Computed values

PBEsol on HSE06 geometries predicts that the complex formed by a zinc substitutional and interstitial carbon in c-silicon (charge -1, spin 1/2, about C2v symmetry, nucleus: Si with 1 Zn at 2.29 Å and 3 Si at 2.32 to 2.33 Å, 3.5 Å from the atom with the most spin, mean of 2 alike) (remark: a lower, rearranged state exists) has an atomic spin population (Voronoi partitioning) of 0.039 electrons.
r2SCAN on HSE06 geometries predicts that the complex formed by interstitial hydrogen and interstitial hydrogen in monoclinic hafnia (P2₁/c) (charge +1, spin 1/2, about C1 symmetry, nucleus: Hf with 7 O at 2.05 to 2.26 Å, 5.64 Å from the atom with the most spin) (remark: this charge is never the stable one) has an atomic spin population (Voronoi partitioning) of 0.011 electrons.
PBEsol on HSE06 geometries predicts that the complex formed by a titanium-on-silicon substitution and a nitrogen vacancy defect in β-silicon nitride (charge -3, spin 1, on the N site with 3 Si at a mean 1.74 Å, about Cs symmetry, nucleus: Si with 4 N at 1.67 to 1.74 Å, 4.96 Å from the atom with the most spin, mean of 2 alike) (remark: the ground state is unsure) has an atomic spin population (Voronoi partitioning) of 0.007 electrons.
r2SCAN on HSE06 geometries predicts that Al on Si's site in 4H-SiC (P63mc) (4H polytype, charge 0, spin 1/2, on the hexagonal site of Si, about C1 symmetry, nucleus: C with 4 Si at 1.89 to 1.90 Å, 6.07 Å from the atom with the most spin) (remark: the cell is far too small for this state; sensitive to the k-mesh) has an atomic spin population (Voronoi partitioning) of 0.039 electrons.
r2SCAN on HSE06 geometries gives an arsenic-on-silicon substitution in α-quartz silica (P3₂21) (charge 0, spin 1/2, about C2 symmetry, nucleus: Si with 4 O at 1.61 to 1.62 Å, 4.73 Å from the atom with the most spin, mean of 2 alike) (remark: this charge is never the stable one) an atomic spin population (Voronoi partitioning) of 0.000 electrons.